Crystal; Space group; Case; Functional; Remark; Result
cubic perovskite BaNbO3; Pm-3m; r2SCAN-optimized geometry; PBEsol + Boltzmann transport with a constant mean free path; the same calculation in r2SCAN missed its lab check; "Hall carrier density at 295 K from the absolute value of the average Hall coefficient 1.93 ×10²² cm⁻³; Hall mobility per nm of mean free path at 295 K 2.11 cm²/(V s)"
Nb4B3C2; Cmcm; at the r2SCAN equilibrium geometry, lattice constants ordered c < a < b; LAK + Boltzmann transport with a constant mean free path; "the same calculation in r2SCAN missed its lab check; so anisotropic that a polycrystal's value can lie far from the mean"; "Hall carrier density at 295 K from the absolute value of the average Hall coefficient 1.17 ×10²² cm⁻³; Hall mobility per nm of mean free path at 295 K 2.54 cm²/(V s)"
LuNi2 Laves phase; Fd-3m; r2SCAN-optimized geometry; HSE06 + Boltzmann transport with a constant mean free path; the same calculation in r2SCAN missed its lab check; "Hall carrier density at 295 K from the absolute value of the average Hall coefficient 6.50 ×10²² cm⁻³; Hall mobility per nm of mean free path at 295 K 0.580 cm²/(V s)"
Pt5InAs; P4/mmm; r2SCAN structure; PBEsol + Boltzmann transport with a constant mean free path; the same calculation in r2SCAN missed its lab check; "Hall carrier density at 295 K from the absolute value of the average Hall coefficient 1.51 ×10²² cm⁻³; Hall mobility per nm of mean free path at 295 K 1.02 cm²/(V s)"
Pt2CuAl; P4/mmm; r2SCAN structure; r2SCAN with spin–orbit coupling + Boltzmann transport with a constant mean free path; the same calculation in r2SCAN missed its lab check; "Hall carrier density at 295 K from the absolute value of the average Hall coefficient 1.12 ×10²² cm⁻³; Hall mobility per nm of mean free path at 295 K 2.67 cm²/(V s)"
L21 ScNi2Ga; -; r2SCAN-optimized geometry; LAK + Boltzmann transport with a constant mean free path; the same calculation in r2SCAN missed its lab check; "Hall carrier density at 295 K from the absolute value of the average Hall coefficient 5.12 ×10²² cm⁻³; Hall mobility per nm of mean free path at 295 K 1.39 cm²/(V s)"
ScPt2Si; Cmcm; structure optimized with r2SCAN, axes chosen so that b > c > a; r2SCAN with spin–orbit coupling + Boltzmann transport with a constant mean free path; "the same calculation in r2SCAN missed its lab check; so anisotropic that a polycrystal's value can lie far from the mean"; "Hall carrier density at 295 K from the absolute value of the average Hall coefficient 13.6 ×10²² cm⁻³; Hall mobility per nm of mean free path at 295 K 0.199 cm²/(V s)"
body-centered cubic magnesium; -; r2SCAN-optimized geometry; LAK + Boltzmann transport with a constant mean free path; "the same calculation in r2SCAN missed its lab check; the lattice has imaginary phonons at 295 K in one or more functionals"; "Hall carrier density at 295 K from the absolute value of the average Hall coefficient 11.2 ×10²² cm⁻³; Hall mobility per nm of mean free path at 295 K 0.606 cm²/(V s)"
SrNi2Ge; P63/mmc; r2SCAN structure; PBEsol + Boltzmann transport with a constant mean free path; "the same calculation in r2SCAN missed its lab check; so anisotropic that a polycrystal's value can lie far from the mean"; "Hall carrier density at 295 K from the absolute value of the average Hall coefficient 11.1 ×10²² cm⁻³; Hall mobility per nm of mean free path at 295 K 0.532 cm²/(V s)"
Nb2Te3; C2/m; r2SCAN-relaxed structure, b < c < a; HSE06 + Boltzmann transport with a constant mean free path; "the same calculation in r2SCAN missed its lab check; without dispersion, so weakly bound layers or chains may lie too far apart; the mean Hall coefficient's sign depends on the scattering that is assumed; so anisotropic that a polycrystal's value can lie far from the mean"; "Hall carrier density at 295 K from the absolute value of the average Hall coefficient 1.04 ×10²² cm⁻³; Hall mobility per nm of mean free path at 295 K 0.997 cm²/(V s)"
InTaSe2; P-6m2; r2SCAN-optimized geometry; r2SCAN + Boltzmann transport with a constant mean free path; "this method missed its lab check; the lattice has imaginary phonons at 295 K in one or more functionals"; "Hall carrier density at 295 K from the absolute value of the average Hall coefficient 1.21 ×10²² cm⁻³; Hall mobility per nm of mean free path at 295 K 2.27 cm²/(V s)"
Pd5ZnP; P4/mmm; r2SCAN-optimized geometry; r2SCAN + Boltzmann transport with a constant mean free path; this method missed its lab check; "Hall carrier density at 295 K from the absolute value of the average Hall coefficient 2.61 ×10²² cm⁻³; Hall mobility per nm of mean free path at 295 K 1.57 cm²/(V s)"
BaPtCd2; Cmcm; structure optimized with r2SCAN, axes chosen so that b > c > a; HSE06 + Boltzmann transport with a constant mean free path; "the same calculation in r2SCAN missed its lab check; so anisotropic that a polycrystal's value can lie far from the mean"; "Hall carrier density at 295 K from the absolute value of the average Hall coefficient 4.00 ×10²² cm⁻³; Hall mobility per nm of mean free path at 295 K 0.820 cm²/(V s)"
YRu2Ge2; I4/mmm; r2SCAN-optimized geometry; r2SCAN with spin–orbit coupling + Boltzmann transport with a constant mean free path; the same calculation in r2SCAN missed its lab check; "Hall carrier density at 295 K from the absolute value of the average Hall coefficient 3.13 ×10²² cm⁻³; Hall mobility per nm of mean free path at 295 K 1.31 cm²/(V s)"
LuB2C; Pbam; at the r2SCAN equilibrium geometry, lattice constants ordered c < a < b; PBEsol + Boltzmann transport with a constant mean free path; "the same calculation in r2SCAN missed its lab check; so anisotropic that a polycrystal's value can lie far from the mean"; "Hall carrier density at 295 K from the absolute value of the average Hall coefficient 3.41 ×10²² cm⁻³; Hall mobility per nm of mean free path at 295 K 1.01 cm²/(V s)"
LiPt2; Fd-3m; r2SCAN-optimized geometry; HSE06 + Boltzmann transport with a constant mean free path; the same calculation in r2SCAN missed its lab check; "Hall carrier density at 295 K from the absolute value of the average Hall coefficient 3.51 ×10²² cm⁻³; Hall mobility per nm of mean free path at 295 K 1.41 cm²/(V s)"
Y5Ge4; Cmce; r2SCAN-relaxed structure, b < c < a; r2SCAN + Boltzmann transport with a constant mean free path; "this method missed its lab check; so anisotropic that a polycrystal's value can lie far from the mean"; "Hall carrier density at 295 K from the absolute value of the average Hall coefficient 0.755 ×10²² cm⁻³; Hall mobility per nm of mean free path at 295 K 2.31 cm²/(V s)"
hexagonal hafnium diboride; -; r2SCAN-optimized geometry; PBEsol + Boltzmann transport with a constant mean free path; the same calculation in r2SCAN missed its lab check; "Hall carrier density at 295 K from the absolute value of the average Hall coefficient 0.408 ×10²² cm⁻³; Hall mobility per nm of mean free path at 295 K 6.93 cm²/(V s)"
Li2AgSn; F-43m; r2SCAN structure; PBEsol + Boltzmann transport with a constant mean free path; the same calculation in r2SCAN missed its lab check; "Hall carrier density at 295 K from the absolute value of the average Hall coefficient 2.64 ×10²² cm⁻³; Hall mobility per nm of mean free path at 295 K 1.95 cm²/(V s)"
YCoIn5; P4/mmm; r2SCAN-optimized geometry; PBEsol + Boltzmann transport with a constant mean free path; the same calculation in r2SCAN missed its lab check; "Hall carrier density at 295 K from the absolute value of the average Hall coefficient 5.65 ×10²² cm⁻³; Hall mobility per nm of mean free path at 295 K 0.597 cm²/(V s)"
K4P3; Cmcm; r2SCAN structure, axes a < b < c; HSE06 + Boltzmann transport with a constant mean free path; "the same calculation in r2SCAN missed its lab check; without dispersion, so weakly bound layers or chains may lie too far apart; so anisotropic that a polycrystal's value can lie far from the mean; numerically unsure, as it hardly conducts in one direction"; Hall carrier density at 295 K from the absolute value of the average Hall coefficient 0.145 ×10²² cm⁻³
β-LiPb; Pm-3m; r2SCAN-optimized geometry; LAK + Boltzmann transport with a constant mean free path; "the same calculation in r2SCAN missed its lab check; the lattice has imaginary phonons at 295 K in one or more functionals"; "Hall carrier density at 295 K from the absolute value of the average Hall coefficient 99.6 ×10²² cm⁻³; Hall mobility per nm of mean free path at 295 K 0.0749 cm²/(V s)"
Na5Sn2; R-3m; r2SCAN-optimized geometry; PBEsol + Boltzmann transport with a constant mean free path; the same calculation in r2SCAN missed its lab check; "Hall carrier density at 295 K from the absolute value of the average Hall coefficient 0.892 ×10²² cm⁻³; Hall mobility per nm of mean free path at 295 K 1.95 cm²/(V s)"
Ba3Pt4Al4; Cmcm; r2SCAN structure, axes b < a < c; r2SCAN with spin–orbit coupling + Boltzmann transport with a constant mean free path; the same calculation in r2SCAN missed its lab check; "Hall carrier density at 295 K from the absolute value of the average Hall coefficient 1.90 ×10²² cm⁻³; Hall mobility per nm of mean free path at 295 K 0.908 cm²/(V s)"